Nb5Pd2 [I4/mmm], (100) surface, 4.9 Å thick film by rev-vdW-DF2 (remark: doubtful: it includes the strain energy of another functional's geometry) => γ_surf 2.50 J/m2